First-principles data

| compound | space group | system | method | calculated bandgap energy [eV] |
|---|---|---|---|---|
| Au2SnSb | No. 123 | uniaxial strain ε = -0.8% along [110] | HSE06 | 0.00 |